Calculated properties

ordered Mg0.5Zn0.5S0.5Se0.5 (R3m, No. 160)
functional: PBEsol
volume: 23 Å³ per atom